First-principles data

According to r2SCAN-D4/SMD//B3LYP-D4, the aqueous cleavage of the Sn-O bond of Sn(OH)2F-OSn(OH)3 (a cluster model of SnO2) by H2O2 (keeping its O-O bond) (3 further explicit waters, etchant at 1 mol/L, a path on which the metal first binds the new group) (remark: this method missed its lab check; includes the metal's uptake of water; the metal may hold too few waters; forms with a further bridge, which can be much lower, were left out) has a complexation free energy at 25 °C (reactant complex minus separated reactants) of -99.1 kJ/mol, a first transition-state free energy referenced to the reactants at infinite separation (tin–oxygen bond formation, 25 °C) of -84.0 kJ/mol, a free-energy difference at 25 °C (first intermediate, with the bond intact and a non-water entering group attached to the metal, minus separated reactants) of -113.4 kJ/mol, a G(TS2) − G(separated reactants) for H transfer at 25 °C of -92.1 kJ/mol, a Gibbs free energy of the second intermediate (bond intact, new non-water ligand on the metal) relative to the separated reactants at 25 °C of -119.2 kJ/mol and a ΔG(TS3, Sn–O cleavage + H transfer) vs. separated reactants at 25 °C of -70.0 kJ/mol.